Computed values

Task: estimate the r2SCAN result for an isolated As impurity in NbGe₂ in P6₂22 (remark: it replaces Ge).
Answer: heat of solution at saturation 0.56 eV and change of volume 0.5 Å³ per solute atom